hybrid DFT (HSE06) gives Si_Ga near the SiO2/GaN heterointerface on the polar faces (3.3-Å depth in GaN relative to interface 1, (0001) (Ga-polar) GaN face adjoining SiO2, bonded to 4 N atoms) (remark: one site in one model; this method missed its lab check) an ε(+1/0) − E_VBM, GaN of 2.94 eV, a distance below the GaN CBM of the Fermi level at which charge states +1 and 0 have equal formation energy of 0.27 eV, a trap energy ET − EV for the +1/0 transition, with respect to the a-SiO2 valence band of 3.97 eV and an EC − Et (+1/0, a-SiO2) of 3.50 eV. TASK predicts that F_N near the Si3N4/GaN heterointerface on the polar faces (6.1 Å into the GaN from its (0001) gallium-face interface with Si3N4 (interface 1)) (remark: one site in one model; the same calculation in HSE06 missed its lab check) has an ε(+2/0) − E_VBM, GaN of 2.32 eV.